DFT results

r2SCAN+rVV10 gives AgCr2Te4 (Fd-3m) a theoretical bandgap of 0.00 eV.

r2SCAN predicts that the (112) surface of V2W5 (C2/m) (ending in V2W5 over V2W5) has a displacement of surface tungsten atoms away from the middle of the slab of -0.05 Å and a displacement of surface vanadium atoms away from the middle of the slab of -0.09 Å.

r2SCAN with HSE06 band edges predicts that La2MgPtO6 (P21/c) (remark: only lower bounds) has a p-type pinning level above the valence band edge of 0.23 eV and an n-type pinning energy below the conduction band minimum of 1.84 eV.

r2SCAN+rVV10 predicts that the BaSrMnSe3 (101) surface (Pnma) (terminated by Sr over 2 Se and BaSe) has a displacement of surface strontium atoms away from the middle of the slab of -0.63 Å.